{"formula": "tetragonal ordered NaIn0.5Al0.5S2", "sg": "I-4, No. 82", "xc": "r²SCAN, of the electrons alone, at long wavelengths", "birefringence": 0.003, "refractive index": 2.015}
{"formula": "monoclinic Cu3KS2", "sg": "C2/m, No. 12", "xc": "r²SCAN, of the electrons alone, at long wavelengths", "birefringence": 0.574}
{"formula": "monoclinic AlCdCl4", "sg": "C2/m, No. 12", "xc": "r²SCAN, of the electrons alone", "birefringence": 0.140, "refractive index": 1.712}
{"formula": "orthorhombic SnSrNa2S4", "sg": "Fmm2, No. 42", "xc": "r²SCAN, of the electrons alone, at long wavelengths", "birefringence": 0.008, "refractive index": 2.158}
{"formula": "orthorhombic Cd3Te3O8Cl2", "sg": "P21212, No. 18", "xc": "r²SCAN, of the electrons alone, at long wavelengths", "birefringence": 0.201, "refractive index": 2.112}
{"formula": "MgSb2O6", "sg": "P42/mnm", "xc": "r²SCAN, of the electrons alone, at long wavelengths", "birefringence": 0.081, "refractive index": 1.952, "observed": "refractive index = 1.885 (bystromite, at 589 nm)"}
{"formula": "Cs2SnS3", "sg": "Cmcm", "xc": "r²SCAN, of the electrons alone, at long wavelengths", "birefringence": 0.233, "refractive index": 2.011}
{"formula": "orthorhombic TlF", "sg": "Cmcm, No. 63", "xc": "r²SCAN, of the electrons alone", "birefringence": 0.042, "refractive index": 2.016, "observed": "TlF (Pbcm): refractive index = 2.055 (at 589 nm)"}
{"formula": "rhombohedral Sn6Ba3As4S15", "sg": "R3m, No. 160", "xc": "r²SCAN, of the electrons alone, at long wavelengths", "birefringence": 0.018, "refractive index": 2.788}
{"formula": "rhombohedral LaF3", "sg": "R-3c, No. 167", "xc": "r²SCAN, of the electrons alone, at long wavelengths", "birefringence": 0.107, "refractive index": 1.661, "observed": "LaF3 (P-3c1): refractive index = 1.615 (single crystal, at 442 nm, 300 K)"}
{"formula": "K2PdCl4", "sg": "P4/mmm", "xc": "r²SCAN, of the electrons alone, at long wavelengths", "birefringence": 0.157, "refractive index": 1.654, "observed": "refractive index = 1.71 (at 589 nm, in the basal plane)"}
{"formula": "monoclinic SbAsO4", "sg": "P21/m, No. 11", "xc": "r²SCAN, of the electrons alone", "birefringence": 0.254, "refractive index": 1.979}